| Formula | Symmetry | System | Functional | Remark | Result |
|---|---|---|---|---|---|
| C2H5 on MnP-type RhSi(011), Si-terminated, in the b < a < c axis setting | - | - | rev-vdW-DF2 | - | minimum bond length from adsorbed-species carbon to surface silicon 1.90 angstrom; r(C–H) within the adsorbate 1.10 angstrom; d_C–C of the adsorbed species 1.53 angstrom |
| clean Ru(0001) surface | - | reaction Ru(tmm)(CO)3 → Ru(tmm)(CO)2* + CO* (Ru(tmm)(CO)3 = tricarbonyl(trimethylenemethane)ruthenium) at a full inhibitor layer of 1,2,4-triazole (bound by triazole → C2H3N3*; 3.8 per nm²), less one molecule per cell,, 1.57 nm² supercell | rev-vdW-DF2//r²SCAN+rVV10 | not checked against measurements; the inhibitors move aside, over an unknown barrier; the top may be a constrained point on the way into the layer | ΔE‡ relative to the separated reactants -0.42 eV; change in transition-state energy on inhibition, inhibited minus uninhibited, most favourable site on each surface 2.91 eV |
| amorphous InGaZnO4 of low density (5.53 g/cm³) | - | Ga atom (bonded to 4 O; 3.93 Å from the defect) at an O vacancy holding one H (charge -1; as H on metal; the missing O was bonded to 2 In and 1 Zn; nearest metals Zn at 1.7 Å, In at 1.7 Å, In at 2.3 Å, Zn at 3.2 Å and In at 3.3 Å) | HSE06 on r²SCAN geometries | such values missed their lab check; a learned potential made the glass; metals trap two of the electrons, and in HSE06 such forms are almost never as stable as charge +1 | ⁷¹Ga quadrupolar coupling constant C_Q 15.7 MHz |
| In-Ga-Zn oxide (amorphous, 3:1:1 metal atomic ratio) | - | In atom (with a share of the trapped electrons; neighbours O at 2.15 and 2.18 Å; nearest metal Zn at 2.85 Å; 1.23 Å from the defect) at an O vacancy (charge 0; the missing O was bonded to 1 In and 3 Zn; nearest metals In at 1.2 Å, Zn at 2.0 Å, Zn at 2.4 Å, Zn at 2.8 Å and Zn at 3.3 Å) | LAK ΔSCF on r²SCAN geometries | not checked against measurements; a learned potential made the glass | EB(In 3d) − ⟨EB(In 3d, defect-free film)⟩ 0.07 eV |
| Al–F bond scission of AlF* to Al* + F* over Mo(321) | - | - | rev-vdW-DF2 | - | Al-F bond length in the transition state (breaking bond) 2.45 angstrom; magnitude of the imaginary frequency at the transition state in the rigid-slab approximation 109 cm^-1; q_ads(TS), net Bader charge -0.12 e; ZPE correction to the forward barrier -0.02 eV |
| product-side complex on the gas-phase pathway from MoOF4 + SiCl(OSiH3)3 to MoOClF3 + SiF(OSiH3)3 | - | singlet; second reactant: a molecular model of a chloride; surface modeled: silica | ωB97M-V//ωB97X-D3(BJ) | not checked against measurements | enthalpy at 298 K with respect to the infinitely separated reactants -79.0 kJ mol⁻¹ |
| In-Ga-Zn oxide (amorphous, 4:1:1 metal atomic ratio) | - | Ga atom (bonded to 5 O; 3.69 Å from the defect) at an O vacancy (charge +2; the missing O was bonded to 2 In and 2 Zn; nearest metals In at 2.0 Å, Zn at 2.4 Å, In at 2.7 Å, Zn at 2.8 Å and In at 3.4 Å) | HSE06 on r²SCAN geometries | such values missed their lab check; a learned potential made the glass; includes a lasting rearrangement of the glass | ⁷¹Ga quadrupolar coupling constant C_Q 19.7 MHz |
| ZnSe | F-43m, No. 216 | γ-line for a rigid shift of 1/6[11-2] on the (111) plane, glide set, 2% biaxial tensile strain in the slip plane | HSE06 on r²SCAN geometries | not checked against measurements | γ_usf with in-plane atomic positions held fixed and relaxation along the plane normal 636 mJ/m²; generalized stacking fault energy (GSFE) at the end of the slip path, relaxed only normal to the fault plane 15.2 mJ/m² |
| H2O adsorbed on GaN(0001), with H on three in four of the top Ga atoms | - | molecular adsorption, coverage 0.95 nm⁻² | HSE06-D3//r²SCAN+rVV10 | not checked against measurements; the slab has an unscreened polarization field | electronic adsorption energy ΔE_ads, exothermic negative -1.34 eV |
| low-cristobalite SiO2(101) (single-silanol coverage: 4.9 nm⁻²) | - | band of the C-H stretch of CH2 bonded to C and N (the higher in wavenumber of 2 such; one mode per cell) at the reacting site after the step O-H* + Hf(NEtMe)4 → O-Hf(NEtMe)3* + HNEtMe, cell area 1.6 nm² | r²SCAN+rVV10 | the product may have lower forms | d_avg of the bonds involved in the stretching mode 1.097 angstrom; Cartesian force constant of the bonded pair projected onto the bond axis 28.5 eV/Å² |
| ordered Hf0.5Zr0.5O2 | P21, No. 4 | C_{Zr} defect, atomically ordered alloy | DD-RSH-CAM | - | nearest-neighbour C–O distance, charge state +4 1.23 angstrom; off-center displacement of C (charge state +4) 1.17 angstrom; nearest-neighbour C–O distance, charge state +3 1.26 angstrom; off-center displacement of C (charge state +3) 1.31 angstrom; nearest-neighbour C–O distance, charge state +2 1.26 angstrom; off-center displacement of C (charge state +2) 1.31 angstrom |
| dissociative electron attachment to gas-phase SiH(OH) yielding H⁻ and Si(OH) | - | - | PBE0-D3(BJ)//ωB97X-D3(BJ) | not checked against measurements | Eth (thermochemical, 0 K) 2.39 eV |
| CaMgPd | Pnma, No. 62 | DFT-r2SCAN optimised structure, b0 < a0 < c0 | r²SCAN with spin–orbit coupling + Boltzmann transport with a constant mean free path | not checked against measurements | three-axis average of the transverse orbital MR at a field-mean free path product of 100 T nm 4.6 %; three-axis average of the transverse orbital MR at a field-mean free path product of 1000 T nm 84 %; longitudinal orbital MR ratio [ρ(B) − ρ(0)]/ρ(0) at Bℓ = 100 T nm, three-axis mean 1.5 %; longitudinal orbital MR ratio [ρ(B) − ρ(0)]/ρ(0) at Bℓ = 1000 T nm, three-axis mean 18 % |
| non-crystalline In-Ga oxide of metal composition In:Ga = 1:5 | - | O atom (bonded to 1 In and 2 Ga; 3.66 Å from the defect) at interstitial H (charge +1; as a hydroxyl; nearest metals Ga at 2.3 Å, Ga at 2.6 Å, Ga at 2.6 Å, Ga at 2.7 Å and Ga at 2.9 Å) | r²SCAN | such values missed their lab check; a learned potential made the glass | nuclear quadrupole coupling constant C_Q of ¹⁷O 6.52 MHz; quadrupolar asymmetry 0.12 |
| the gas-phase reaction BF2(OH) → BF2 + OH | - | - | PBE0-D3(BJ) | - | reactant B-O distance to the leaving group 1.346 angstrom; Σ(Wiberg-Mayer bond orders) to the leaving ligand 1.15; inverse compliance constant of the breaking bond 690 N/m; Bader charge of the leaving ligand in the reactant -0.78 e; vertical electronic dissociation energy (unrelaxed fragments) 631 kJ mol⁻¹ |
| amorphous Ta2O5 film surface with an areal OH density of 4.7/nm² | - | reaction O-H* + HfCp(OMe)3 → O-Hf(OMe)3* + CpH (HfCp(OMe)3 = (cyclopentadienyl)trimethoxohafnium), 1.27 nm² supercell | r²SCAN+rVV10 | one patch of a glass that a learned potential made; the slab has a lower form | Bader partial charge on the reacting H atom in the transition-state structure 0.41 e; Bader partial charge on the reacting Hf atom in the transition-state structure 2.65 e |
| amorphous In-Zn oxide (In:Zn = 1:2) | - | In atom (bonded to 6 O at 2.10 to 2.40 Å), defect-free, quenched sample 2 | HSE06 on r²SCAN geometries | such values missed their lab check, which had only other elements; a learned potential made the glass | ¹¹⁵In quadrupole coupling C_Q (eQV_zz/h) -233 MHz |
| GaSb-I | - | Cl_{Sb} defect | DD-RSH-CAM | an unsure finite-size correction; spin-orbit coupling matters here, and is left out; a charge may not be stable | (−1/0) thermodynamic transition level above the valence band edge 0.71 eV; (−1/0) thermodynamic transition level below the conduction band edge 0.31 eV; (−2/−1) thermodynamic transition level above the valence band edge 0.86 eV; (−2/−1) thermodynamic transition level below the conduction band edge 0.16 eV |
| gaseous AsF2 | - | name: arsenic difluoride | ωB97M-V without VV10//ωB97X-D3(BJ) | - | molecular dipole moment 2.36 D |
| dissociation of gas-phase Nb(OH)⁻ into Nb and OH⁻ | - | - | ωB97M-V//ωB97X-D3(BJ) | not checked against measurements | ΔE_diss(0 K) 3.74 eV |
| reaction Ta(CH3O)* → Ta* + CH3O* on N-terminated ε-TaN(10-11) | - | - | optB88-vdW//rev-vdW-DF2 | the same calculation in rev-vdW-DF2 missed its lab check | transition-state energy relative to the adsorbed reactant 1.20 eV |
| the gas-phase ion-pair formation e⁻ + BCl(OtBu) → BCl⁻ + OtBu⁺ (rearranged) + e⁻ | - | - | r²SCAN-D4//ωB97X-D3(BJ) | not checked against measurements | Eth (thermochemical, 0 K) 10.17 eV |
| an O vacancy with added 2 F near the interface of amorphous HfO2 on amorphous In3GaZn2O8 | - | 0.0 Å into the amorphous HfO2 from interface 2 | HISS | one site in one model; includes a wider rearrangement of the stack; a lower structure may be missing; not checked against measurements | binding energy of 2 F relative to free atoms (positive = bound), in charge state +2 before and after 5.18 eV; Eb relative to 2 free F atoms (positive if bound), EF at the VBM of a-In3GaZn2O8 5.18 eV; total binding energy with respect to 2 isolated F atoms (positive = stable), Fermi level at the middle of the a-In3GaZn2O8 band gap 6.36 eV; binding energy of 2 F relative to free atoms (positive = bound), with the Fermi level at the conduction band minimum of amorphous In3GaZn2O8 9.55 eV |
| the gas-phase ion-pair formation e⁻ + SiCl(OH)2 → Si(OH)2⁺ + Cl⁻ + e⁻ | - | - | r²SCAN-D4//ωB97X-D3(BJ) | not checked against measurements | Eth (thermochemical, 0 K) 8.27 eV |
| Al3Sc | Pm-3m, No. 221 | N_{i} defect | r²SCAN | not checked against measurements | defect formation energy relative to the lowest-energy N site at the Al-rich limit where a native defect becomes spontaneous 0.23 eV; defect formation energy relative to the lowest-energy N site at the Sc-rich limit where a native defect becomes spontaneous 0.00 eV; relative formation energy of N (most stable site = 0) at chemical potentials midway between the two limits 0.00 eV |
| SnO2 (P42/mnm) with Ta on 3.12% of the Sn sites (8.6×10²⁰ cm⁻³) | - | periodic array of neutral dopants, at the undoped r2SCAN lattice, no spin-orbit coupling | r²SCAN | the same calculation in HSE06 missed its lab check | calculated band-gap change ΔEg for jellium electron doping of the pure host to the same carrier concentration -0.005 eV; shift of the absorption edge to higher energy in the dopant-free host with the same number of extra electrons in jellium 1.276 eV; m*_opt (undoped host + jellium, same electron concentration) 0.376 m0; unscreened ħω_p (undoped host, same electron count, jellium background) 1.78 eV |
| diamond-structure Si (Fd-3m) in which B replaces 1.85% of the atoms (N_B = 9.2×10²⁰ cm⁻³) | - | periodic dopants in charge state q = 0, undoped lattice parameters from r2SCAN, w/o SOC | LAK on r²SCAN geometries | not checked against measurements | distance of the Fermi level below the top of the valence band when as many holes are added to the undoped host's rigid bands 0.283 eV; DOS at the Fermi level in the rigid-band approximation (undoped host, same hole density) 5.2e+21 per eV per cm³ |
| zirconium-doped wurtzite AlN (6.25% of the cation sites) with 2.08% compensating cation vacancies | - | (0001) layer biaxially strained by -1%, one quasi-random Al44Zr3N48 structure, one polar domain | r²SCAN+rVV10 | this method missed its lab check | out-of-plane d33,f of a substrate-clamped film 5.88 pm/V |
| gas-phase ion-pair formation e⁻ + ScCl2(NEtMe) → ScCl(NEtMe)⁺ + Cl⁻ + e⁻ | - | - | PBE0-D3(BJ)//ωB97X-D3(BJ) | not checked against measurements | Eth (thermochemical, 0 K) 7.48 eV |
| Ge(100)-(2×1), with one OH and one H on each dimer, and every OH on the same side of the row | - | band of the O-H stretch of OH bonded to Ge (3 modes per cell) at the reacting site before the step O-H* + Hf(NEtMe)4 → O-Hf(NEtMe)3* + HNEtMe, 1.3 nm² cell | rev-vdW-DF2 | not checked against measurements | integrated IR absorption intensity per cell, polarised along the surface normal 44 km/mol |
| diamond cubic Si | Fd-3m | interstitial As, charge +1, no free-carrier scattering, 1e20 defects/cm³ | HSE06 (partly with r²SCAN force constants) + T-matrix and Boltzmann transport | the same calculation in r2SCAN missed its lab check on dopants that give free carriers; from a small supercell, whose images affect the defect strongly | average phonon-defect scattering rate at 1 THz due to force-constant changes only 0.27 ns⁻¹; average phonon-defect scattering rate at 1.5 THz due to force-constant changes only 1.7 ns⁻¹; average phonon-defect scattering rate at 2 THz due to force-constant changes only 8.6 ns⁻¹; average phonon-defect scattering rate at 3 THz due to force-constant changes only 180 ns⁻¹; average phonon-defect scattering rate at 4 THz due to force-constant changes only 130 ns⁻¹; average phonon-defect scattering rate at 6 THz due to force-constant changes only 130 ns⁻¹ |
| polar orthorhombic (Pca21) HfO2 with Ti on 6.25% of the cation sites | - | (001) film, +2% biaxial strain, one Hf30Ti2O64 SQS | HSE06 on r²SCAN+rVV10 geometries | not checked against measurements | calculated energy gap (counting any defect levels) 4.71 eV |